Computed values

With r²SCAN, we obtain for MgVF6 (space group C2/m) (+1% equibiaxial strain in (100)) a maximum atom-resolved spin moment of 0.837 μ_B, an E(ε) − E(0) of 0.775 meV atom⁻¹ and a mean in-plane normal stress in the tension-positive convention of 0.896 GPa.